Calculated properties

PET-MAD-S 1.6 (machine-learned potential) run on MgCd2ZnTe4 [P-42m, tetragonal] finished: mean atomic volume = 33.0 Å³/atom
r2SCAN run on MgZrPd2 [Cmmm, orthorhombic], +3% biaxial strain parallel to (100) finished: unit-cell edge length a = 6.456 Å, b lattice parameter = 14.07 Å, cell parameter along the c axis = 3.117 Å, mass per unit volume = 7.704 g/cm^3, average nearest-neighbor distance = 2.845 Å, shortest Zr–neighbor distance in the first coordination shell = 2.847 Å
PBEsol+D3(BJ) run on Ag2SiS3 [Cc] finished: computed lowest direct band-gap energy E_dir = 1.290 eV
r²SCAN+rVV10 run on C16Co3CrNO14 [P21/m], at 6 GPa (remark: doubtful) finished: average electron effective mass = 9.32 m₀